Simulation summary

Co5Cu7 (Cmmm, #65) by PBEsol → electronic density of states near the Fermi level (within about 0.4 eV) 0.900 states/eV per atom, spin polarization near the Fermi level -60.86 %, Hill-averaged shear modulus GH 79.50 GPa, E_VRH 209.8 GPa, largest single-site spin moment (m_max) 1.632 μB, Hill-averaged Poisson ratio 0.320
SrAuSe2 (C2/m, #12) by r2SCAN (remark: doubtful: the cells may differ in a second way, such as a distortion that only some of them made, so their differences needn't come from the stated change) → average first-shell bond length around the Se site 2.465 angstrom